Calculated properties

At the r²SCAN level, Ca2PtGeP4 (space group P1) shows a crystallographic density D_x of 4.68 g/cm3 and an E_compound − E_competing phases of 61 meV atom⁻¹.
According to r²SCAN, orthorhombic Y2BC2H (space group #62) has a crystallographic density D_x of 4.15 g/cm3, an E_compound − E_competing phases of 50 meV atom⁻¹ and an atomization energy per atom of 5.90 eV atom⁻¹.
According to r2SCAN+U, monoclinic Cu5Al3F24 (space group #12) has a crystallographic density D_x of 2.99 g/cm3 and an E_compound − E_competing phases of 32 meV atom⁻¹.
At the r²SCAN level, monoclinic ZrTiGe2N5 (space group #11) shows a crystallographic density D_x of 5.53 g/cm3, an E_compound − E_competing phases of 74 meV atom⁻¹ and a density of states at the Fermi level of 0.14 per eV per atom.
According to r²SCAN, Co2GeS4 (space group Pmn21) has a crystallographic density D_x of 3.71 g/cm3, an E_compound − E_competing phases of 37 meV atom⁻¹ and an atomization energy per atom of 4.04 eV atom⁻¹.
According to r2SCAN+rVV10, hexagonal Cu2Se3 (space group #194) has a crystallographic density D_x of 6.70 g/cm3, an E_compound − E_competing phases of 146 meV atom⁻¹, an atomization energy per atom of 3.29 eV atom⁻¹ and a density of states at the Fermi level of 0.64 per eV per atom.
At the r²SCAN level, monoclinic SrFeAsO (space group #6) shows a crystallographic density D_x of 5.47 g/cm3, an E_compound − E_competing phases of 10 meV atom⁻¹, an atomization energy per atom of 4.58 eV atom⁻¹ and a density of states at the Fermi level of 0.17 per eV per atom.
At the r²SCAN level, Sr2ZrSe4 (space group P63/mmc) shows a crystallographic density D_x of 4.46 g/cm3, an E_compound − E_competing phases of 195 meV atom⁻¹ and an atomization energy per atom of 4.61 eV atom⁻¹.